Computed values

HSE06 with r²SCAN's spin-orbit shift gives GeI2 on SnS a calculated energy gap of the bottom layer of 2.126 eV and a calculated energy gap of the top layer of 2.665 eV.
HSE06 with r²SCAN's spin-orbit shift gives the Sb2Te3/GeI2 vdW heterojunction a calculated energy gap of the bottom layer of 2.665 eV and a calculated energy gap of the top layer of 0.718 eV.
HSE06 with r²SCAN's spin-orbit shift gives the SnSe2/GeI2 vdW heterojunction a calculated energy gap of the bottom layer of 2.665 eV and a calculated energy gap of the top layer of 1.452 eV.
HSE06 with r²SCAN's spin-orbit shift predicts that the MoSTe/Mo0.25W0.75S2 vdW heterojunction has a calculated energy gap of the bottom layer of 2.048 eV and a calculated energy gap of the top layer of 1.490 eV.
HSE06 with r²SCAN's spin-orbit shift gives the HfSeS/WTeSe vdW heterojunction a calculated energy gap of the bottom layer of 1.493 eV and a calculated energy gap of the top layer of 1.411 eV.
HSE06 with r²SCAN's spin-orbit shift predicts that the GaS/Sb2Te3 vdW heterojunction has a calculated energy gap of the bottom layer of 0.718 eV and a calculated energy gap of the top layer of 3.297 eV.
HSE06 with r²SCAN's spin-orbit shift predicts that the PtSe2/TiNBr vdW heterojunction has a calculated energy gap of the bottom layer of 1.597 eV and a calculated energy gap of the top layer of 1.741 eV.
HSE06 with r²SCAN's spin-orbit shift predicts that the WTe2/MoSi2N4 vdW heterojunction has a calculated energy gap of the bottom layer of 2.396 eV and a calculated energy gap of the top layer of 1.139 eV.
HSE06 with r²SCAN's spin-orbit shift gives HfS2 on HfSe2 a calculated energy gap of the bottom layer of 1.132 eV and a calculated energy gap of the top layer of 2.007 eV.
HSE06 with r²SCAN's spin-orbit shift gives HfSeS on Mo0.75W0.25Te2 a calculated energy gap of the bottom layer of 1.328 eV and a calculated energy gap of the top layer of 1.411 eV.
HSE06 with r²SCAN's spin-orbit shift predicts that InSe on PtSSe has a calculated energy gap of the bottom layer of 2.111 eV and a calculated energy gap of the top layer of 2.388 eV.
HSE06 with r²SCAN's spin-orbit shift predicts that the WSi2N4/GeSe vdW heterojunction has a calculated energy gap of the bottom layer of 1.819 eV and a calculated energy gap of the top layer of 2.730 eV.